First-principles data

Task: estimate the Stillinger-Weber (force field) result for ordered Cd0.5Zn0.5S (P-4m2, #115).
Answer: ΔE (vs. P63mc phase) -6.84 meV per atom

Q: What does TPSS give for SiC (P63/mmc, #194) (remark: doubtful: it includes the strain energy of another functional's geometry)?
A: The ΔE (vs. P63mc phase) is 814.1 meV per atom.